DFT results

At the GGA-PBEsol level, Mn located at the Σ5 (001) twist grain boundary of fcc Rh (1 solute atom per 0.72 nm²) (remark: the same calculation in r2SCAN missed its lab check) shows a segregation energy from a substitutional site in bulk Rh (negative if bound) (most stable site) of 0.04 eV.